First-principles data

Formula & Symmetry & Case & Theory & Remark & Result \\
\hline
monoclinic HfO₂ & P2₁/c, monoclinic & Se substituting for O (Se_{O}), on the O site with 3 Hf neighbours at a mean 2.08 Å, net spin 1 μB at charge +3 and 0 μB at charge +2 & DD-r2SCAN & it has rearranged away from the named sites; one charge is never the lowest (negative U); such values missed their lab check & Franck–Condon relaxation energy in charge state +3 after a vertical transition from charge state +2 1.15 eV; Huang–Rhys factor S for relaxation in charge state +3 from the geometry of charge state +2 35; effective mode energy in charge state +3, one-dimensional +3/+2 configuration coordinate 27 meV; Franck–Condon relaxation energy in charge state +2 after a vertical transition from charge state +3 1.16 eV; Huang–Rhys factor S for relaxation in charge state +2 from the geometry of charge state +3 41; effective mode energy in charge state +2, one-dimensional +3/+2 configuration coordinate 23 meV \\
4H-SiC & - & S substituting for Si (S_{Si}), on the quasi-cubic site of Si, net spin 1 μB at charge +1 and 0 μB at charge 0 & HSE06 & the same atoms are lower as another defect; such values missed their lab check & Franck–Condon relaxation energy in charge state +1 after a vertical transition from charge state 0 0.44 eV; Huang–Rhys factor S for relaxation in charge state +1 from the geometry of charge state 0 6.8; effective mode energy in charge state +1, one-dimensional +1/0 configuration coordinate 58 meV; Franck–Condon relaxation energy in charge state 0 after a vertical transition from charge state +1 0.43 eV; Huang–Rhys factor S for relaxation in charge state 0 from the geometry of charge state +1 6.4; effective mode energy in charge state 0, one-dimensional +1/0 configuration coordinate 59 meV \\